Computed values

With PBEsol, we obtain for a single Ru adatom at a square-microfacet (A-type) step on the Zn(0001) surface (remark: the same calculation in r2SCAN+rVV10 missed its lab check on barriers; the adatom is metastable, as it's lower once it enters or rearranges the surface; the adatom is partly embedded, or the surface buckles under it; probably depends on the cell's size) a ledge diffusion barrier, hopping at the foot of the step of 0.647 eV.
With RPBE, we obtain for an individual In adatom at the Pt(111) B-step with triangular microfacets (remark: the same calculation in r2SCAN+rVV10 missed its lab check on barriers) a ledge diffusion barrier, hopping at the foot of the step of 0.188 eV.
Calculations on Al/Al(111), single adatom at an A-type step with alternating Al and Ti edge atoms with r²SCAN+rVV10 (remark: this method missed its lab check on barriers; the slab's magnetism may be an artefact; the added element's arrangement is assumed) yield a ledge diffusion barrier, hopping at the foot of the step of 0.654 eV and an Ehrlich–Schwoebel barrier for hopping (step-descent saddle energy minus terrace saddle energy) of 0.221 eV.
With RPBE, we obtain for a single Ta adatom at an A step (with a square microfacet) of Zr(0001) (remark: the same calculation in r2SCAN+rVV10 missed its lab check on barriers; the adatom is metastable, as it's lower once it enters or rearranges the surface; it may sink or react before it hops; the slab's magnetism may be an artefact) a ledge diffusion barrier, hopping at the foot of the step of 0.552 eV.